{"formula": "gaseous Os(PF3)3", "xc": "ωB97M-V//PBE0-D3(BJ)", "remark": "a ground state's spin is unsure", "ΔEST (ET − ES) [kJ mol⁻¹]": 14.2}
{"formula": "gaseous Ni(Me-amd)2", "case": "Me-amd: N,N'-dimethylacetamidinate", "xc": "PBE0-D3(BJ)", "energy of the triplet relative to the singlet [kJ/mol]": 21.9}